With BEEF-vdW, we obtain for Ag_Au in Au₂Pt₇Sr₃ in C2/m, monoclinic (1 in 6) (remark: doubtful: it includes the strain energy of another functional's geometry) a substitution energy of 0.21 eV.
Calculations on Cu3Sn in P63/mmc with DFT (PBEsol) yield a formation energy of -0.02 eV/atom. Experimentally, Cu3Sn (phase not stated) has a formation enthalpy of -30.1 kJ/mol.
With DFT-LDA, we obtain for an isolated sheet of SnHf₄Se₉Te in Cm, monoclinic (1 layer) a density of states within about 0.2 eV of the Fermi level of 0.131 states/eV per atom.
With r2SCAN meta-GGA, we obtain for a neutral In-on-Ti antisite in Ti3In in Pm-3m (32-atom cell, In-rich) a formation energy of -0.11 eV.